First-principles data

Calculations on the dissociation of GeF(OH)₂ into Ge(OH)₂ and F in the gas phase with CCSD(T)//ωB97X-D3(BJ) (remark: not checked against measurements) yield a D_0 of 3.10 eV.
With RPBE//r2SCAN+rVV10, we obtain for the reaction Mg* + H(Me2amd)(g) → Mg(Me2amd)* + H* (on O) (Me2amd = N,N'-dimethylacetamidinate) at a top Mg atom (originally bonded to 5 O) on clean MgO(100) slab (1.41 nm² supercell) (remark: not checked against measurements; a state may be metastable) a ΔE_uptake of the ligand of 0.27 eV.
Calculations on B at an interstitial site (Bᵢ) in TaN (tantalum nitride) in #187 (most stable configuration, B chemical potential from B₂H₆ (reactant) and H₂ (product)) with RPBE on rescaled r2SCAN geometries (remark: not checked against measurements) yield a heat of solution without zero-point correction of 5.16 eV and a ZPE-corrected solution energy (ZPE from r2SCAN) of 4.86 eV.
Calculations on a C atom (bonded to 3 H and C; one of 3 alike) of intact adsorbed NEt3 on Ru(0001), with a quarter layer of O in hcp hollows (2×2) (coverage 0.99 per nm²) with r2SCAN ΔSCF on r2SCAN+rVV10 geometries (remark: not checked against measurements) yield an initial-state part of the C 1s shift (relative to C bonded to 3 H and C in gaseous NEt3, after adding the adsorbate-free surface's work function) of 1.21 eV.
With HSE06 hybrid DFT, we obtain for Ta on the Ge site (Ta_Ge) in zinc-blende Ge₀.₅Si₀.₅ a shortest Ta–Si separation, defect charge +1 of 2.46 angstrom, a tantalum displacement from the lattice site in the +1 charge state of 0.81 angstrom, a shortest Ta–Si separation, defect charge 0 of 2.47 angstrom, a tantalum displacement from the lattice site in the 0 charge state of 0.18 angstrom, a shortest Ta–Si separation, defect charge -1 of 2.45 angstrom and a tantalum displacement from the lattice site in the -1 charge state of 0.07 angstrom.
With r2SCAN+rVV10, we obtain for Nb in Im-3m (remark: has imaginary modes) a relative change in optimized cell volume vs. vdW-DF2-B86R (rev-vdW-DF2) of 0.2 %.
Calculations on the reaction (O)2Hf(NMe2)2* + H2O → (O)2Hf(NMe2)(OH)* + HNMe2 (co-reactant's ligand exchange; following O-H* + Hf(NMe2)4 → O-Hf(NMe2)3* + HNMe2 and then O-H* + O-Hf(NMe2)3* → (O)2Hf(NMe2)2* + HNMe2; the grafted Hf is bonded to four O of the surface) on hydroxylated monoclinic HfO₂(1̄11) surface with terminal and bridging OH densities of 2.3 and 2.3 nm⁻², respectively (1.31 nm² supercell) with r2SCAN+rVV10 yield an interatomic distance of the newly created Hf-O bond in the reaction product of 1.94 angstrom.
With ωB97X-D3(BJ), we obtain for the gas-phase oxidative addition RhCp + SiH2Cl2 → RhH(SiHCl2)Cp a silicon–hydrogen distance across the broken bond in the product of 2.22 angstrom, a MBO of the broken Si–H bond in the product of 0.18, a new Rh–Si bond length in the product of 2.19 angstrom, a Mayer bond index for the Rh-Si bond formed in the product of 0.96, a new Rh–H bond length in the product of 1.57 angstrom and a Mayer bond index for the Rh-H bond formed in the product of 0.74.
Calculations on the CCl₂⁺ + Br + 2e⁻ channel in electron ionization of gaseous CCl₂Br with CCSD(T)//ωB97X-D3(BJ) (remark: not checked against measurements) yield a thermochemical threshold at 0 K of 11.36 eV.
Calculations on Hf-doped β-Ga₂O₃ (C2/m, 2.5% of Ga sites substituted, 9.5×10²⁰ cm⁻³) (uncharged dopants in a regular array, each next to 6 oxygen atoms, r2SCAN lattice as before doping, SOC ignored) with r2SCAN meta-GGA (remark: not checked against measurements) yield an EF relative to the CB edge (undoped host, rigid bands, equal number of added electrons) of 1.043 eV and a Fermi-level density of states N(EF) for the same number of electrons in rigid host bands of 1.7e+21 per eV per cm³.
Calculations on an As dangling-bond defect (two As–Ga back bonds, one As–Al) in the interfacial region of Al₂O₃ on As-terminated GaAs(001) (1.0 Å into the GaAs from interface 2, the lower As-terminated (001) face of GaAs against Al2O3, total charge 0, reaction: among the atoms of As• + HF, a step that breaks As-H and Al-F and forms As-H and Al-F) with r2SCAN meta-GGA (remark: one path at one site in one model; a more direct path may be much lower; an end point may not be fully relaxed; more than one step, with one saddle converged; only H's modes are counted, with one too many at the saddle; not checked against measurements) yield a ZPE correction to the forward barrier (H) of 0.008 eV, a zero-point energy correction to the forward activation energy, with deuterium of 0.006 eV, a ZPE(transition state) − ZPE(final state) for hydrogen of 0.003 eV, a change in reverse barrier height due to zero-point energy, D case of 0.002 eV, a ZPE(final state) − ZPE(initial state), H isotope of 0.005 eV and a change in reaction energy due to zero-point energy, deuterated of 0.004 eV.
Calculations on one Sb atom on free-standing monolayer h-BN with a six-atom hole (one ring) whose 6 rim atoms each carry one H with HSE06+rVV10 on r2SCAN+rVV10 geometries (remark: not checked against measurements; assumes that the spin changes freely) yield an Eb for penetration through the sheet, from the landing site of 1.85 eV.
Calculations on monoclinic (P21/c) Hf0.5Zr0.5O2 with Y on 6.25% of the cation sites, Ce on 3.12% of the cation sites and compensating vacancies on 1.56% of the O sites (stress-free, one quasi-random Zr15Hf14Y2CeO63 cell) with r2SCAN+rVV10 yield an average Bader charge of Y of 2.24 e, an average Bader charge of Hf of 2.71 e, an average Bader charge of Zr of 2.68 e, an average Bader charge of Ce of 2.40 e and an average Bader charge of O of -1.35 e.
Calculations on Ta solute atom in the [001]-tilt Σ5 (310) symmetric grain boundary of bcc Mo (solute coverage of one atom per 0.78 nm²) with DFT (PBEsol) (remark: the same calculation in r2SCAN missed its lab check) yield an energy change on moving the solute from a substitutional site in bulk Mo to the most stable segregation site of 0.01 eV.
Calculations on interstitial Ag in diamond cubic Si in Fd-3m (charge +1, no free-carrier scattering) with PBEsol (partly with r2SCAN force constants) + T-matrix and Boltzmann transport (remark: the same calculation in r2SCAN missed its lab check on dopants that give free carriers; rough, as it's largely extrapolated to long waves) yield a lattice thermal conductivity at 300 K for a defect concentration of 1 × 10²¹ cm⁻³ of 17.7 W m⁻¹ K⁻¹.
With harmonic transition-state theory on optB88-vdW//rev-vdW-DF2, we obtain for the Al(C₂H₅)₂ + RhF₆ → Al(C₂H₅)₂F + RhF₅ reaction with all species adsorbed on Al/Rh-terminated RhAl(110) (remark: the same calculation in rev-vdW-DF2 missed its lab check on barriers; only an estimate, as no saddle converged) a log10 of the site-normalized backward rate constant in s⁻¹ at unit coverages, 300 °C of -25.0.
With r2SCAN+rVV10, we obtain for a Cl atom (bonded to Ti of the surface) of adsorbed atomic Cl on TiN(111) covered by 2/3 ML O + 1/3 ML OH, both on the N sites that continue the bulk lattice (θ = 1.08 nm⁻²) (remark: an idealized termination; a bond of the surface opens) an interatomic distance of the Cl-Ti bond (adsorbate to substrate) of 2.22 angstrom and a height relative to the topmost heavy atom of the surface before adsorption of 2.8 angstrom.
Calculations on SiCl* + * → Cl* + Si* on Rh(211), with * a surface site with RPBE//rev-vdW-DF2 yield an activation energy (Ea) relative to the adsorbed reactant state of 0.67 eV.
With rev-vdW-DF2//r2SCAN+rVV10, we obtain for an inhibitor layer of methanethiol (bound by MeSH + OH* → CH3S* + H2O) on amorphous Al2O3 with 7.2 OH per nm² (1.11 nm² cell) (remark: r2SCAN+rVV10 missed its lab check on layers' densities and losses; one patch of a glass that a learned potential made; the full layer is unfavourable at 200 °C and 100 Pa; the slab has a lower form) a saturation density of molecules, until sites are exhausted or further molecules bind over 0.5 eV more weakly than the first of 5.4 molecules per nm².
With HSE06 hybrid DFT, we obtain for Si on C's site next to interstitial H in C in Fd-3m (in its lowest form at each charge) an E_f(strained) − E_f(unstrained) for q = +1 at EF = E_VBM, hydrostatic ΔV/V0 = -1.5% of 563 meV, an E_f(strained) − E_f(unstrained) for q = +1 at EF = E_VBM, hydrostatic ΔV/V0 = +1.5% of -556 meV, a formation energy relative to the unstrained crystal at -2% biaxial strain in the (001) plane, most stable orientation, defect charge +1, Fermi energy at the valence band edge of 1456 meV, a formation energy relative to the unstrained crystal at +2% biaxial strain in the (001) plane, most stable orientation, defect charge +1, Fermi energy at the valence band edge of -1059 meV, a strain-induced shift in formation energy for the lowest-energy defect orientation, uniaxial stress along [110], -1% strain, q = +1, EF = E_VBM of 312 meV and a strain-induced shift in formation energy for the lowest-energy defect orientation, uniaxial stress along [110], +1% strain, q = +1, EF = E_VBM of -330 meV.
Calculations on a F–Li defect pair (F_O–Li_Zn) in InGaZnO₄ (IGZO) in #10 (Ga and Zn ordered in rows, charge +2, spin 1, on the O site with 3 In and 1 Zn at a mean 2.12 Å, about C1 symmetry, nucleus: O with 1 Ga at 1.91 Å, 1 Li at 1.96 Å and 1 Zn at 2.03 Å, with the most spin, mean of 2 alike) with r2SCAN on HSE06 geometries (remark: in a test radical the isotropic part was over 25% off the all-electron value) yield an isotropic ¹⁷O hyperfine constant A_iso of -42.8 MHz and a uniaxial hyperfine constant b of the oxygen-17 nucleus (A∥ = a + 2b) of -52.3 MHz.
With HSE06 hybrid DFT, we obtain for an O atom (bonded to 1 Si at 1.64 Å and 2 In at 2.15 to 2.23 Å; 3.2 Å from the defect's centre; 0.1 Å into the amorphous InGaZnO4 from the interface) at an O vacancy with added N (charge +3; spin moment 2 μB; 0.2 Å into the amorphous InGaZnO4 from the interface) in a stack of amorphous SiO₂ on an amorphous InGaZnO₄ substrate (remark: one small model of the interface; includes a wider rearrangement of the stack; atoms move off their sites) a ground-state O partial charge from intrinsic atomic orbitals of -0.84 e.
With B2GP-PLYP-D3(BJ)//ωB97X-D3(BJ), we obtain for the gas-phase dissociative ionization e⁻ + In(allyl)3 → In(allyl)2 + allyl⁺ + 2 e⁻ (remark: not checked against measurements) a thermochemical threshold at 0 K of 9.88 eV.
With r2SCAN+rVV10, we obtain for the reaction O-[C4H12NSi]* + Mo(NtBu)2(NMe2)2 → O-Mo(NtBu)2(NMe2)* + [C4H12NSi]NMe2 (Mo(NtBu)2(NMe2)2 = bis(tert-butylimido)bis(dimethylamido)molybdenum) at a full inhibitor layer of bis(dimethylamino)dimethylsilane (bound by SiMe2(NMe2)2 + H* → SiC4H12N* + C2H7N; 2.1 per nm²) on a-SiO₂ with a surface OH coverage of 4.1 per nm² (surface cell area 1.45 nm²) (remark: not checked against measurements; one patch of a glass that a learned potential made; the slab has a lower form) a reaction energy before product desorption, relative to the separated reactants of 0.53 eV and an E(separated products) − E(separated reactants) of 0.18 eV.